Computed values

[r²SCAN] orthorhombic Y₂O₃(010) (Pccn, No. 56), 18.2 Å film: conduction band minimum below the vacuum level = 1.53 eV; vs measured: Y2O3 (Ia-3): electron affinity 1.84 eV
[PBEsol] HfSn2Se6, sheet: conduction band minimum below the vacuum level = 5.57 eV
[r2SCAN+D3(BJ)] monoclinic Pb₃SnI₈ (P2/m, No. 10), 2D sheet, 1 layer: conduction band minimum below the vacuum level = 3.63 eV
[PBEsol] monoclinic Ge₂Sc₂Se₂Te₃(010) (Cm, No. 8), 11.4 Å film: conduction band minimum below the vacuum level = 3.96 eV
[PBEsol] orthorhombic In₂AlAs₃(010) (Imm2, No. 44), 12.6 Å film: conduction band minimum below the vacuum level = 4.06 eV
[LDA] 2H-CdI₂, 2D sheet, 3 layers: conduction band minimum below the vacuum level = 4.02 eV
[r2SCAN+D3(BJ)] 1T-HfSe2 (P-3m1), sheet, 2 layers: conduction band minimum below the vacuum level = 4.97 eV
[HSE06] K2SiF6, (110) film, about 12 Å thick, with Br for the outermost F: conduction band minimum below the vacuum level = 2.06 eV
[TPSS] trigonal ordered Ga₀.₅Al₀.₅P(11-20) (P3m1, No. 156), 3.8 Å film: conduction band minimum below the vacuum level = 3.72 eV
[PBE+D3(BJ)] beta-Si₃N₄(0001) (P6₃/m, No. 176), 5.9 Å film: conduction band minimum below the vacuum level = 3.88 eV; vs measured: Si3N4 (amorphous): electron affinity 2 eV
[revTPSS] monoclinic AgO(001) (P2₁/c, No. 14), 10.7 Å film: conduction band minimum below the vacuum level = 5.65 eV
[HSE06@PBE] hexagonal ZnTe(10-10) (P6₃mc, No. 186), 7.5 Å film: conduction band minimum below the vacuum level = 3.21 eV; vs measured: ZnTe (zincblende, F-43m): electron affinity 3.53 eV (300 K)
[PBEsol] orthorhombic Cs₃HF₂(001) (Immm, No. 71), 6.4 Å film: conduction band minimum below the vacuum level = 0.78 eV
[r2SCAN+rVV10] rhombohedral PbBr₂ (R-3m, No. 166), 2D sheet, 1 layer: conduction band minimum below the vacuum level = 4.11 eV
[LDA] PbSnSSe (R3m), (11-20) surface, 6.3 Å film: conduction band minimum below the vacuum level = 4.28 eV
[PBE+rVV10L] Ge-III(001), 8.9 Å film, hydrogen-capped: conduction band minimum below the vacuum level = 3.84 eV